Calculated properties

H-terminated 3C-SiC(001)-(2×1), reaction NH3(g) + H* → NH2* + H2(g) (exchange with a surface group; the two bonds swap partners) at a surface Si atom, 1.52 nm² supercell / r²SCAN+rVV10 / bond distance of the new N-Si bond in the product state: 1.71 Å